First-principles data

According to rev-vdW-DF2, W(CH3NCH2) adsorbate on the silicon-terminated (112) face of tetragonal-phase WSi2 has a minimum adsorbate–surface W–Si distance of 2.48 Å, a minimum W-W bond length between adsorbate and surface of 3.11 Å, a minimum adsorbate–surface C–Si distance of 1.93 Å, a longest C-H bond length in the adsorbate of 1.11 Å, a W–N bond length in the adsorbate of 1.97 Å and a longest C-N bond length in the adsorbate of 1.46 Å.
According to rev-vdW-DF2, the WF6/NiSi(010) adsorption system, bare substrate, Pnma axes with b < a and b < c (adsorbed as the whole molecule, 0.89 per square nanometre) (remark: may include a relaxation of the slab itself; partly dissociated, with a bond stretched by over 18%; the thin slab distorts; the surface is metastable, as it has a lower form; at best metastable, as a reacted form is lower in r2SCAN+rVV10) has a shortest W-Si bond length between adsorbate and surface of 2.63 Å.